Simulation summary

When monoclinic C2N3Nb3Zr2 (space group No. 8) (uniaxial strain ∥ [100]: +4.5%) is calculated with GGA-PBE (remark: doubtful: it includes the strain energy of another functional's geometry), the strain energy E_s is 9.901 meV/atom.